DFT results

crystal	symmetry	method	remark	result
NiAlLa2O6	C2/m	r2SCAN	-	mean distance from Ni to its 6 nearest neighbours 1.957 Å; mean distance from Al to its 6 nearest neighbours 1.900 Å
NiAlPr2O6	R-3	PBEsol	doubtful	mean distance from Ni to its 6 nearest neighbours 2.007 Å
PtNiGeO6	Cm	r²SCAN+rVV10	-	mean distance from Ni to its 6 nearest neighbours 1.886 Å; mean distance from Pt to its 6 nearest neighbours 2.004 Å